First-principles data

We ran DFT-r2SCAN on RbPtO6Cl (space group P312) (-0.5% axial strain in the [0001] direction) and found that its lowest optical phonon at the zone centre (negative if imaginary) is 68.56 cm⁻¹, its mean electronic relative permittivity is 4.251, its long-wavelength refractive index (mean over directions) is 2.062 and its birefringence (extraordinary less ordinary index) is -0.671.
We ran PET-OMat-S (machine-learned potential) on Na3Ba3AsSb2 (space group P-62m) and found that its lowest optical phonon at the zone centre (negative if imaginary) is 65.31 cm⁻¹.
When CrPt2Ni2 (space group C2/m) (on the lattice of WPt2Ni2) is calculated with DFT-r2SCAN, the lowest optical phonon at the zone centre (negative if imaginary) is 113.2 cm⁻¹.
When GaAl3As2PSb (space group Pm) (+0.5% biaxial strain in the (001) plane) is calculated with PET-OMAD-S (machine-learned potential), the lowest optical phonon at the zone centre (negative if imaginary) is 51.11 cm⁻¹.
When Zn2ScNO2 (space group Cmc21) (on the lattice of Zn2GaNO2) is calculated with DFT-r2SCAN, the lowest optical phonon at the zone centre (negative if imaginary) is 102.0 cm⁻¹.
We ran optB88-vdW on Rb2TeBr4 (space group I4/mmm) and found that its lowest optical phonon at the zone centre (negative if imaginary) is 25.37 cm⁻¹.
When Nb2Ta (space group C2/m) is calculated with MACE-MPA-0 (machine-learned potential), the lowest optical phonon at the zone centre (negative if imaginary) is 138.7 cm⁻¹.
When Sr2Mg3O5 (space group Immm) (-0.8% axial strain in the [001] direction) is calculated with DFT-PBEsol, the lowest optical phonon at the zone centre (negative if imaginary) is -106.0 cm⁻¹, the mean electronic relative permittivity is 3.806 and the long-wavelength refractive index (mean over directions) is 1.951.
When Ti5In (space group P-62m) is calculated with DFT-r2SCAN, the lowest optical phonon at the zone centre (negative if imaginary) is 124.9 cm⁻¹.
We ran HSE12s on A15 V3Ge (space group Pm-3n) (uniaxially strained by -1.5% along [001], zero transverse strain) and found that its lowest optical phonon at the zone centre (negative if imaginary) is 112.8 cm⁻¹.
We ran PET-OMAD-S (machine-learned potential) on LuIn6GaN8 (space group P3m1) and found that its lowest optical phonon at the zone centre (negative if imaginary) is 33.61 cm⁻¹, its mean lattice thermal conductivity at 300 K is 30.31 W/(m K), its lattice thermal conductivity across the c axis at 300 K is 36.27 W/(m K), its lattice thermal conductivity along the c axis at 300 K is 18.37 W/(m K) and its mean lattice thermal conductivity at 300 K with a single isotope of each element is 30.57 W/(m K).
When NbWGeC3 (space group P3m1) is calculated with PET-MAD-S 1.6 (machine-learned potential), the lowest optical phonon at the zone centre (negative if imaginary) is 90.40 cm⁻¹.
We ran DFT-r2SCAN on Mg3Nb2 (space group R-3m) and found that its lowest optical phonon at the zone centre (negative if imaginary) is -75.95 cm⁻¹.
We ran PET-OMat-S (machine-learned potential) on half-Heusler TiPtGe (+1% axial strain in the [001] direction) and found that its lowest optical phonon at the zone centre (negative if imaginary) is 187.3 cm⁻¹.
When Bi2O2S (space group P-3m1) is calculated with DFT-HSE06, the lowest optical phonon at the zone centre (negative if imaginary) is 66.22 cm⁻¹.
We ran vdW-DF2 on L12 Pt3Al and found that its lowest optical phonon at the zone centre (negative if imaginary) is 70.74 cm⁻¹.
When KScTe2 (space group P63/mmc) (keeping the RbScTe2 lattice) is calculated with DFT (LDA), the lowest optical phonon at the zone centre (negative if imaginary) is 28.61 cm⁻¹.
We ran DFT-r2SCAN on Sr2Sc2O5 (space group C2/m) (P = 10 GPa) and found that its lowest optical phonon at the zone centre (negative if imaginary) is 130.1 cm⁻¹, its mean electronic relative permittivity is 3.974 and its long-wavelength refractive index (mean over directions) is 1.993.
When CaY2SnO6 (space group R3) (+4.5% (10-10) biaxial strain, out-of-plane dimension fixed) is calculated with DFT-HSE06, the lowest optical phonon at the zone centre (negative if imaginary) is 119.6 cm⁻¹.
We ran DFT-HSE06 on Pt2AuHg3 (space group P4/mmm) (P = 3 GPa) and found that its lowest optical phonon at the zone centre (negative if imaginary) is 35.44 cm⁻¹.
We ran PET-OMAD-S (machine-learned potential) on Tl2MgSiS4 (space group I-42m) and found that its lowest optical phonon at the zone centre (negative if imaginary) is 14.44 cm⁻¹.
We ran MACE-MPA-0 (machine-learned potential) on HfNb2Au9 (space group P-3m1) (keeping the Nb2VAu9 lattice) and found that its lowest optical phonon at the zone centre (negative if imaginary) is -39.17 cm⁻¹.
When TiSe2 (space group Pbcn) is calculated with DFT-PBEsol, the lowest optical phonon at the zone centre (negative if imaginary) is 62.82 cm⁻¹.
We ran DFT-PBEsol on Ag2HgGeS3Te (space group Cm) (under biaxial strain of -1.5% in the (001) plane) and found that its lowest optical phonon at the zone centre (negative if imaginary) is 22.14 cm⁻¹.